{"compound": "Bi4 S3 Sb2", "space_group": "P-3m1, #164", "system": "+0.75% (0001) biaxial strain", "method": "LDA", "volume [Å³ per atom]": 27}
{"compound": "Cu4 Y1 Zn2", "space_group": "I4/mmm, #139", "method": "r2SCAN", "volume [Å³ per atom]": 14}
{"compound": "Ag1 Ga1 Sr2", "space_group": "Fm-3m, #225", "method": "r2SCAN", "volume [Å³ per atom]": 29}
{"compound": "Br6 Cs2 Li1 Rh1", "space_group": "P-3m1, #164", "method": "r2SCAN", "volume [Å³ per atom]": 32}
{"compound": "Al3 Cu1 Ni1 Pt1", "space_group": "Amm2, #38", "method": "HSE06", "volume [Å³ per atom]": 13}
{"compound": "Cd2 Pb1 Pt1 Sr1", "space_group": "I4mm, #107", "method": "HSE06", "volume [Å³ per atom]": 26}
{"compound": "Ag1 F6 K1 Ti1", "space_group": "P312, #149", "method": "BEEF-vdW", "volume [Å³ per atom]": 18}
{"compound": "S1 Se3 Sn1 Ta1", "space_group": "P3m1, #156", "method": "rev-vdW-DF2", "volume [Å³ per atom]": 24}